DFT results

We ran DFT (LDA) on Sb$_3$AsN$_{12}$ (R3m) (remark: doubtful: it includes the strain energy of another functional's geometry) and found that its formation enthalpy is 0.80 eV per atom.
We ran DFT-r2SCAN on ordered Rb$_{0.5}$Na$_{0.5}$Mg$_{0.5}$Cd$_{0.5}$Bi (Pmm2) and found that its formation enthalpy is -0.47 eV per atom.